First-principles data

We ran r²SCAN+rVV10 on (cyclopentadienyl)tris(dimethylamido)hafnium adsorbed on a full inhibitor layer of CF3COOH (bound by CF3COOH + OH* → C2O2F3* + H2O; 4.2 per nm²) on OH-terminated amorphous HfO$_2$ (6.7 OH nm⁻²) (1.19 nm² supercell) (remark: one patch of a glass that a learned potential made) and found that its shortest distance from the molecule's H to the surface's H is 1.90 Å, its height of the precursor's Hf above the undisturbed layer's top heavy atom is 1.8 Å and its net Bader charge of the adsorbed molecule is 0.07 e.
We ran transition-state theory on r²SCAN+rVV10 on the reaction O-H* + HfCl4 → O-HfCl3* + HCl at a full inhibitor layer of butyltrihydroxysilane (bound by Si(nBu)(OH)3 + H* → SiC4H11O2* + H2O; 2.8 per nm²), less one molecule per cell, on amorphous SiO2 with 4.1 OH per nm² (1.45 nm² cell, gas at 10 Pa) (remark: not checked against measurements; one patch of a glass that a learned potential made; the slab has a lower form; with estimated vibrations) and found that its Arrhenius activation energy of desorption of the gaseous product (250 °C) is 0.31 eV, its log10 of the prefactor of desorption of the gaseous product in s⁻¹ (250 °C) is 15.6 and its log10 of the rate constant of desorption of the gaseous product in s⁻¹ (250 °C) is 12.7.
We ran ωB97M-V/SMD//B3LYP-D4 on the reaction of the F⁻ anion with Ge(OH)$_3$–OGe(OH)$_3$ (model compound for GeO$_2$) that cleaves the Ge–O linkage in water (3 extra explicit H2O, [etchant] = 1 M, associative pathway) (remark: this method missed its lab check; the change with temperature is unreliable) and found that its Gibbs energy barrier at 80 °C (largest rise from the reactants or any minimum reached first) is 64.5 kJ/mol and its log10 of the Eyring rate per bond in s⁻¹ (80 °C, 1 mol/L of etchant) is 3.3.
When the elementary step SiH$_3$SiH$_2$* → SiH$_3$* + SiH$_2$* on CoSi(100) with mixed Co/Si termination is calculated with rev-vdW-DF2 (remark: this method missed its lab check; the saddle has no imaginary mode on a rigid slab), the activation barrier from the adsorbed reactant is 0.36 eV.